Crystal; Symmetry; System; Method; Remark; Result
Nb₂Se (001)/BaMg₂P₂ (101̄1); -; -; r2SCAN+rVV10; -; "shortest distance across the interface 2.63 Å; dipole potential step across the interface 0.636 eV"
NbIr (101)/TiO₂ (100) [P4₂/mnm] Schottky contact; -; -; r2SCAN+rVV10 with HSE06 band edges; this method failed a lab check: a barrier's change between two metals on one substrate; "n-type Schottky barrier 0.507 eV; p-type Schottky barrier 2.87 eV"
P-6m2 WN(10-12) on P63cm GdInO3(10-10); -; -; r2SCAN+rVV10; -; "shortest distance across the interface 1.84 Å; dipole potential step across the interface 1.50 eV"
CdI₂/GeSe van der Waals heterostructure; -; -; r2SCAN+rVV10; -; "interlayer binding energy 13.9 meV Å⁻²; interlayer spacing 3.54 Å; interlayer dipole step -0.107 eV"
Tm-Fe-Al compound Tm₂FeAl₃; P6₃/mmc; -; DFT (r2SCAN); 4f moments left out; total magnetic moment per atom 0.00 μB per atom
TiAl on AlP(110); -; -; DFT (r2SCAN); -; interfacial energy 0.0718 J m-2
Fm-3m Al(100) on R-3m Ca2PI(10-14), fit 4; -; -; r2SCAN+rVV10 with HSE06 band edges; this method failed a lab check: a barrier's change between two metals on one substrate; "n-type Schottky barrier 1.01 eV; p-type Schottky barrier 1.32 eV"
wurtsalt ZnZrN2; P3m1; partner: Ag(111), face: (1 1 0); r2SCAN+rVV10; -; "interfacial adhesion work W_adh with Ag(111) at the r²SCAN+rVV10 level 1.32 J m-2; ratio of work of adhesion to work of cohesion for the interface with Ag(111) (DFT, r2SCAN+rVV10) 0.56; r2SCAN+rVV10 interfacial energy with Ag(111) 1.70 J m-2"
Pm-3m MgPd(100) on R-3c Al2O3(01-12); -; -; r2SCAN+rVV10 with HSE06 band edges; this method failed a lab check: a barrier's change between two metals on one substrate; "n-type Schottky barrier 3.89 eV; p-type Schottky barrier 4.30 eV"
La₀.₅Bi₀.₅YO₃–BaZrO₃ heterointerface on a (001) BaZrO₃ substrate; -; -; a dielectric-dependent hybrid+SOC; this method failed a lab check: barrier for electrons; CBO (BaZrO₃ − La₀.₅Bi₀.₅YO₃) 0.215 eV
potassium hafnium oxide (K₂HfO₃); P6₃/mcm; -; DFT (r2SCAN); -; total magnetic moment per atom 0.00 μB per atom
AlGaSb (Al fraction 0.8125)–In₀.₁₂₅Al₀.₅₆₂₅Ga₀.₃₁₂₅As₀.₁₂₅Sb₀.₈₇₅ heterointerface on a (001) InAs₀.₉₃₇₅Sb₀.₀₆₂₅ substrate; -; -; HSE06+SOC; -; "CBO (In₀.₁₂₅Al₀.₅₆₂₅Ga₀.₃₁₂₅As₀.₁₂₅Sb₀.₈₇₅ − Al₀.₈₁₂₅Ga₀.₁₈₇₅Sb) -0.0670 eV; VBO (Al₀.₈₁₂₅Ga₀.₁₈₇₅Sb − In₀.₁₂₅Al₀.₅₆₂₅Ga₀.₃₁₂₅As₀.₁₂₅Sb₀.₈₇₅) -0.0753 eV; calculated band gap of Al₀.₈₁₂₅Ga₀.₁₈₇₅Sb 1.38 eV; calculated band gap of In₀.₁₂₅Al₀.₅₆₂₅Ga₀.₃₁₂₅As₀.₁₂₅Sb₀.₈₇₅ 1.24 eV"
BaAgP (101̄0)/SrCaSi (101) heterostructure; -; -; r2SCAN+rVV10 with HSE06 band edges; -; "VBO (BaAgP − SrCaSi) 0.220 eV; CBO (BaAgP − SrCaSi) 0.114 eV"
Mg(OH)₂/WS₂ van der Waals heterostructure; -; -; r2SCAN+rVV10; -; "interlayer binding energy 15.1 meV Å⁻²; interlayer spacing 2.43 Å; interlayer dipole step -0.147 eV"
I4/mmm Sr2TiO4(001) on P-3m1 CaMg2Sb2(0001); -; -; r2SCAN+rVV10 with HSE06 band edges; -; "VBO (Sr₂TiO₄ − CaMg₂Sb₂) -3.54 eV; CBO (Sr₂TiO₄ − CaMg₂Sb₂) -1.18 eV"
Fm-3m SrO(100) on P4mm BaTiO3(100); -; -; r2SCAN+rVV10; -; "work of separation (WoS) 1.16 J m-2; shortest distance across the interface 1.88 Å; dipole potential step across the interface -2.61 eV"